compound; symmetry; case; functional; remark; result
α-cristobalite SiO₂(101) surface with 4.9 single silanol groups per nm²; -; "surface O atom (bonded to Si, and to Mo of the adsorbate; 0.1 Å above the adsorbate-free surface's top heavy atom) beside the adsorbed product of the step O-MoOCl3* + H2S → O-MoOCl2(SH)* + HCl (earlier: MoOCl4 binds at O-H and loses Cl as HCl), adsorbate coverage of 0.61 per nm²"; r2SCAN on r2SCAN+rVV10 geometries; "the product may have lower forms; less sure, as electrons probably drifted into a level that the hole pulls down"; Bader charge of O (with the core hole, counting its charge) -0.79 e
am-HfO₂ with a surface OH concentration of 6.7 per nm²; -; O atom (bonded to C, and to Hf of the surface) of intact adsorbed HCOOH, adsorbate coverage of 0.84 per nm²; r2SCAN on r2SCAN+rVV10 geometries; "one small patch, and a learned potential made the glass; at best metastable, as a reacted form is lower; less sure, as electrons probably drifted into a level that the hole pulls down"; "Bader charge of O (with the core hole, counting its charge) -0.70 e; adsorbate's gain of Bader electrons with the core hole (which overstates the charge transfer) 0.17"
alpha-Al2O3; R-3c; Zr on Al's site, charge +1, atom: O with 3 Al at 1.85 to 2.01 Å and 1 Zr at 1.98 Å, 2.0 Å from the defect; r²SCAN; -; "Bader charge of O (ground state) -1.54 e; change in the Bader charge of O (from the perfect crystal) 0.13 e"